Calculated properties

InGaZnO4 in the amorphous state, hydroxyl's O at interstitial H (charge +1) / r²SCAN with half a core hole (remark: such values missed their lab check; a learned potential made the glass; some sites aren't minima in HSE06; some sites include a lasting rearrangement of the glass) / centroid of the O K-edge absorption (over 528 to 548 eV, with 1 eV broadening, calibrated to ZnO's measured peak, mean over the 9 sites where it's bonded to 1 In and 1 Ga) 540.21 eV / centroid of the O K-edge absorption (over 528 to 548 eV, with 1 eV broadening, calibrated to ZnO's measured peak, mean over the 12 sites where it's bonded to 1 In and 2 Zn) 540.15 eV / shift of the onset of the O K-edge absorption (relative to the same atom without the defect, mean over 66 sites) 2.02 eV / shift of the onset of the O K-edge absorption (relative to the same atom without the defect, lowest of 66 sites) 0.95 eV
amorphous oxide with a metal composition of In:Ga:Zn = 1:2:1, random O atom, in the absence of defects / r²SCAN with half a core hole (remark: such values missed their lab check; a learned potential made the glass) / centroid of the O K-edge absorption (over 528 to 548 eV, with 1 eV broadening, calibrated to ZnO's measured peak, mean over the 7 sites where it's bonded to 2 In and 1 Ga) 538.84 eV / centroid of the O K-edge absorption (over 528 to 548 eV, with 1 eV broadening, calibrated to ZnO's measured peak, mean over the 6 sites where it's bonded to 2 In, 1 Ga and 1 Zn) 538.89 eV / centroid of the O K-edge absorption (over 528 to 548 eV, with 1 eV broadening, calibrated to ZnO's measured peak, mean over the 14 sites where it's bonded to 1 In and 2 Ga) 539.01 eV / centroid of the O K-edge absorption (over 528 to 548 eV, with 1 eV broadening, calibrated to ZnO's measured peak, mean over the 4 sites where it's bonded to 1 In, 2 Ga and 1 Zn) 539.18 eV / centroid of the O K-edge absorption (over 528 to 548 eV, with 1 eV broadening, calibrated to ZnO's measured peak, mean over the 8 sites where it's bonded to 1 In, 1 Ga and 1 Zn) 538.76 eV / centroid of the O K-edge absorption (over 528 to 548 eV, with 1 eV broadening, calibrated to ZnO's measured peak, mean over the 4 sites where it's bonded to 1 In, 1 Ga and 2 Zn) 538.84 eV
amorphous In-Ga-Zn oxide (In:Ga:Zn = 2:1:1), hydroxyl's O at interstitial H (charge +1) / r²SCAN with half a core hole (remark: such values missed their lab check; a learned potential made the glass; some sites aren't minima in HSE06; some sites include a lasting rearrangement of the glass) / centroid of the O K-edge absorption (over 528 to 548 eV, with 1 eV broadening, calibrated to ZnO's measured peak, mean over the 7 sites where it's bonded to 2 In and 1 Zn) 539.87 eV / centroid of the O K-edge absorption (over 528 to 548 eV, with 1 eV broadening, calibrated to ZnO's measured peak, mean over the 8 sites where it's bonded to 3 In) 539.82 eV / centroid of the O K-edge absorption (over 528 to 548 eV, with 1 eV broadening, calibrated to ZnO's measured peak, mean over the 4 sites where it's bonded to 1 In, 1 Ga and 1 Zn) 540.28 eV / centroid of the O K-edge absorption (over 528 to 548 eV, with 1 eV broadening, calibrated to ZnO's measured peak, mean over the 3 sites where it's bonded to 1 In and 2 Zn) 540.05 eV / shift of the onset of the O K-edge absorption (relative to the same atom without the defect, mean over 33 sites) 2.05 eV / shift of the onset of the O K-edge absorption (relative to the same atom without the defect, lowest of 33 sites) 0.96 eV
amorphous oxide with a metal composition of In:Ga:Zn = 1:1:4, random O atom, in the absence of defects / LAK with a full core hole on r²SCAN geometries (remark: such values missed their lab check; a learned potential made the glass) / centroid of the O K-edge absorption (over 528 to 548 eV, with 1 eV broadening, calibrated to ZnO's measured peak, mean over 48 sites) 538.53 eV / centroid of the O K-edge absorption (over 528 to 548 eV, with 1 eV broadening, calibrated to ZnO's measured peak, lowest of 48 sites) 537.53 eV / centroid of the O K-edge absorption (over 528 to 548 eV, with 1 eV broadening, calibrated to ZnO's measured peak, highest of 48 sites) 539.03 eV / scatter (1σ) of the centroid of the O K-edge absorption (over 48 sites) 0.28 eV / centroid of the O K-edge absorption (over 528 to 548 eV, with 1 eV broadening, calibrated to ZnO's measured peak, mean over the 3 sites where it's bonded to 2 Ga and 1 Zn) 538.48 eV